Simulation summary

interface between Rh3Te2 and AlN(000-1) | r2SCAN with HSE06 band edges (remark: this method failed its lab check) | electron barrier 3.58 eV | hole barrier 2.03 eV
junction between MgZnO (Mg fraction 0.125) and MgZnO (Mg fraction 0.25), coherently strained to (0001)-oriented ZnO | HSE06 + SOC | electron barrier from the first layer into the second 0.179 eV | calculated first layer's gap 2.743 eV | calculated second layer's gap 3.037 eV
cubic Laves phase MgCu2(100) on an α-V3S(110) substrate | r2SCAN+rVV10 | work of separation 2.59 J/m² | shortest distance across 2.36 Å | contact potential 0.76 eV
CsCl-type TbMg(100) on a cubic MnS(100) substrate | r2SCAN+rVV10 | shortest distance across 2.67 Å | interface dipole -0.63 eV
junction between InAsSb (Sb fraction 0.0625) and InAlSb (In fraction 0.125), coherently strained to (001)-oriented Al0.9375Ga0.0625Sb | HSE06 + SOC | electron barrier from the first layer into the second 1.460 eV | hole barrier from the first layer into the second -0.170 eV | calculated first layer's gap 0.143 eV | calculated second layer's gap 1.433 eV
interface between OsO2 and Si(111) | DFT-r2SCAN | interface energy -4.63 J/m²
rhombohedral KNdS2(0001)/trigonal Ge2Sb2Te5(0001) interface | r2SCAN+rVV10 with HSE06 band edges (remark: 4f levels left out) | valence offset (film less substrate) 0.16 eV | conduction offset (film less substrate) 2.90 eV
Ni3Sb on ZnO(10-10) | DFT-r2SCAN | interface energy 1.10 J/m²
tetragonal AlInAs2(100) [zincblende (110)]/tetragonal AgInSe2(110) interface | r2SCAN+rVV10 with HSE06 band edges (remark: not checked against measurements) | valence offset (film less substrate) 0.37 eV | conduction offset (film less substrate) 0.88 eV
hexagonal Zn(0001) on a half-Heusler NdPdBi(110) substrate | r2SCAN+rVV10 | shortest distance across 2.61 Å | interface dipole 0.76 eV
a-SiO2/mostly crystalline HfO2 interface with a 75/25 Nb/Zr mixed-oxide layer | DFT-r2SCAN (remark: a learned potential made the glass) | threshold shift -0.156 V | added thickness 3.194 Å | energy per cation from its crystalline oxide 0.098 eV
Pca21 ZrO2(100) on Fm-3m Cu(100) | r2SCAN+rVV10 (remark: this method missed its lab check) | electronic permittivity of the film along the normal 4.90